DFT results

With PBE, we obtain for aluminum orthotantalate [P2/c, No. 13] a cell length a of 4.564 Å, a b-axis lattice constant of 5.518 Å, a c lattice constant of 4.932 Å, a density ρ of 7.274 g/cm^3, an average nearest-neighbour interatomic distance of 1.919 Å and a conventional-cell β of 91.15 °. As measured, AlTaO4 (alumotantite, Pbcn) has a density of 7.47 g/cm³.
With r2SCAN+rVV10, we obtain for Sn2SSe [Pmm2] (-1% uniaxial strain along [010]) an atomic volume of 25.6 Å³/atom.
With rSCAN, we obtain for TaNbP2 [P-6m2] a calculated Eg of 0.00 eV.
Calculations on ordered Rb₀.₅Li₃.₅MnO₃ [C2/m, No. 12] with PBE+U yield a cell length a of 10.49 Å, a b-axis lattice constant of 3.588 Å, a c lattice constant of 10.45 Å and a conventional-cell β of 94.50 °.
With PBE+D3(BJ), we obtain for BiNbC₂ [P6₃mc, No. 186] (P = 1 GPa) (remark: doubtful: the gap is so narrow that the bands may be inverted) a mh* (harmonic average over directions) of 0.327 m_e.
Calculations on Ta₃Co₃C [Fd3̄m, No. 227] with PBE yield an atomic volume of 12.9 Å³/atom.
Calculations on ordered Sn₀.₅Ge₀.₅Bi₂Te₄ [C2/m, No. 12] with rev-vdW-DF2 yield an atomic volume of 33.3 Å³/atom.
With LDA, we obtain for SrPbTiSnO₆ [Pmm2, No. 25] (+1.5% (001) biaxial strain) a maximum first-shell Sr–neighbour separation r_max of 2.961 Å and a strain component in the direction normal to (001) of -1.266 %.